Computed values

L21 MgNi2Sn was studied in PBEsol + SOC, where its bulk resistivity at room temperature equals 8.4 μΩ cm.